[r2SCAN, of the electrons alone, at long wavelengths] rhombohedral lead(II) zirconate (R3c): refractive index = 2.350, birefringence = 0.053; vs expt.: PbZrO3 (Pbam): refractive index = 2.16 (at 589 nm, least principal value)
[r2SCAN+rVV10] Bi2Pt2Li3 (Pmn2_1): density = 10.65 g/cm³, energy above competing phases = 14 meV/atom, cohesive energy = 3.69 eV/atom, states at Fermi level = 0.34 per eV per atom